Computed values

- scandium titanium tantalum oxide ScTiTaO$_6$ [P$\bar{3}$1c]: GGA-PBEsol calculated minimum vertical band gap 3.137 eV